DFT results

The As-vacancy pair (As_N–V_N) in hexagonal gallium nitride (ground-state configuration in each charge state) was studied in DD-r²SCAN (remark: not checked against measurements), where its charge-state -1 relaxation volume, Fermi level pinned to the valence band edge equals 15.1 Å^3, its defect relaxation volume in charge state -1 at EF = E_CBM equals 9.1 Å^3, its biaxial strain coefficient of the formation energy ((001) plane, tensile strain positive) in charge state -1, Fermi energy at the valence-band maximum equals -206 meV/%, its dE_f/dε for uniaxial stress ∥ [100] (ε > 0 in tension, q = -1, EF = E_VBM, min. over orientations) equals -123 meV/% and its max ∂E_form/∂ε for [100] uniaxial stress, tension positive, maximum taken over orientations, charge state q = -1, εF = VBM equals 37 meV/%. Within HSE06 hybrid DFT, Ir substituting for Si (Ir_Si) in 4H-silicon carbide (ground-state configuration in each charge state) (remark: not checked against measurements) is found to have a relaxation volume in charge state 0 of 5.9 Å^3, a formation energy sensitivity to equibiaxial tensile strain in the (001) plane for the defect with charge 0, ∂E_form/∂ε of -96 meV/% and a strain derivative of the defect formation energy under uniaxial tension along [100], charge state 0 of -38 meV/%.